[DD-PBE0 on HSE06 geometries] tetragonal SrTiO3 (I4/mcm), Na on Sr's site next to Na on Sr's site, charge -1, spin 1/2, about C1 symmetry, nucleus: Na with 8 O at 2.54 to 2.85 Å, part of the defect, 2.83 Å from the atom with the most spin (remark: this charge is never the stable one; some of the distortion may be the host's own; the isotropic part lacks core polarization): isotropic hyperfine constant A_iso of ²³Na = -2.26 MHz, axial component (A∥ − A_iso)/2 of the sodium-23 hyperfine tensor = 0.72 MHz